According to r2SCAN, V₁₂PdSi₃ (space group Pmmm, no. 47) has a bulk modulus B0 of 199 GPa.